With r²SCAN, we obtain for CuBiSCl₂ (space group Cmcm, No. 63) an average electron effective mass of 0.46 m0.
Calculations on InAl₂AsSb₂ (space group P3m1, No. 156) with MS2 yield an atomic volume of 28.8 A^3/atom.
With HSE06@PBE, we obtain for GeSi4C5 (space group I-4) a calculated lowest direct bandgap of 3.002 eV.
Calculations on Hf4WC5 (space group R-3m) with GGA-PBEsol yield a formation enthalpy of -0.81 eV/atom.
Calculations on Nb₂MoVO₈ (space group Pm, No. 6) with GGA-PBEsol yield an atomic volume of 11.0 A^3/atom.
Experimentally, unstrained HfSiO4 (amorphous) has a band gap of 6.0 eV. With GW (G0W0@PBE), we obtain for hafnium silicate (space group Cmmm, No. 65) (-3% biaxial strain in (001), no Poisson relaxation) a calculated bandgap energy of 4.05 eV.
With AM05, we obtain for ordered PtGe₀.₅Si₀.₅ (space group P2₁/m, No. 11) ((001) in-plane biaxial strain of +0.5%) an atomic volume of 15.6 A^3/atom.
With GGA-PBEsol, we obtain for Ru₂RhPt (space group P3m1, No. 156) (-3.6% strain applied along the [11̄00] axis) an atomic volume of 13.6 A^3/atom.